non-crystalline SiO2 with 4.1 surface OH groups per square nanometer, reaction [C2H2N3]* + Ru(tmm)(CO)3 → [C2H2N3]Ru(tmm)(CO)2* + CO (Ru(tmm)(CO)3 = tricarbonyl(trimethylenemethane)ruthenium) at a full inhibitor layer of 1,2,4-triazole (bound by triazole + OH* → C2H2N3* + H2O; 3.4 per nm²), less one molecule per cell,, 1.45 nm² cell by r2SCAN+rVV10 (remark: not checked against measurements; from a constrained structure, not a true saddle; one patch of a glass that a learned potential made; the slab has a lower form) => transition-state level, with the zero of energy at the separated reactants 1.28 eV, surface reaction barrier starting from the adsorbed state 1.95 eV
a-Si3N4 with 4.3 NH2/nm² and 4.3 NH/nm², reaction [C2F3O2]* + HfCl4 → Cl* + [C2F3O2]HfCl3 at a full inhibitor layer of CF3COOH (bound by CF3COOH + NH2* → C2O2F3* + NH3; 3.4 per nm²), 1.16 nm² cell by optB88-vdW//r2SCAN+rVV10 (remark: not checked against measurements; its edge-sharing tetrahedra may be unusually reactive; one patch of a glass that a learned potential made; the slab has a lower form) => transition-state level, with the zero of energy at the separated reactants 0.87 eV, surface reaction barrier starting from the adsorbed state 1.88 eV, adsorbed-product state energy with respect to the isolated reactants -0.14 eV, net reaction energy with reactants and products at infinite separation 0.45 eV
bare tungsten(110), reaction HfI4 → HfI3* + I* at a full inhibitor layer of butylphosphonic acid (bound by BuPO3H2 → PC4H10O3* + ½ H2; 5.4 per nm²), less one molecule per cell,, 1.48 nm² cell by r2SCAN+rVV10 (remark: not checked against measurements; the inhibitors move aside, over an unknown barrier; the reference layer relaxed to a lower form; the top may be a constrained point on the way into the layer) => transition-state level, with the zero of energy at the separated reactants 0.83 eV, transition-state energy difference between the inhibited and uninhibited surfaces (inhibited − uninhibited, each at its best site) 6.03 eV
bare ruthenium(0001), reaction HfCp(NMe2)3 → C11H22HfN3* + H* (by C-H scission; HfCp(NMe2)3 = (cyclopentadienyl)tris(dimethylamido)hafnium) at a full inhibitor layer of trimethoxy(propyl)silane (bound by Si(nPr)(OMe)3 → SiC6H15O3* + ½ H2; 1.9 per nm²), less one molecule per cell,, 1.57 nm² cell by r2SCAN+rVV10 (remark: not checked against measurements) => transition-state level, with the zero of energy at the separated reactants -1.36 eV, surface reaction barrier starting from the adsorbed state 0.65 eV, transition-state energy difference between the inhibited and uninhibited surfaces (inhibited − uninhibited, each at its best site) 1.69 eV, adsorbed-product state energy with respect to the isolated reactants -2.19 eV
amorphous Al2O3 network, reaction Al-O + CH3OH → Al-OCH3 + H-O of one molecule with one Al-O bond, at one 1.91 Å bond picked as typical, with the attacked Al bonded to 5 O, and the leaving O to 4 Al at angles of 91°, 92° and 156° to the bond by r2SCAN+rVV10 (remark: barely checked against measurements; a learned potential made the glass; other bonds change too; probably about 0.2 eV too low, to judge by coupled cluster on molecules; the search is unsure in glasses with a metal; the attacked bond doesn't fully break; includes a lasting rearrangement of the glass) => transition-state energy relative to the gas-phase molecule and pristine glass 4.21 eV